Task: estimate the a learned potential, on a structure that it relaxed and DFT didn't result for Mg2Pd8P [P4/mmm] (partner: Cu(001), face: (0 0 1)).
Answer: work of adhesion to Cu(001) from a machine-learning potential (structure relaxed with the potential, not with DFT) 3.58 J m-2 and W_ad/W_coh with Cu(001) (MLIP energies and geometry, not DFT-relaxed) 0.94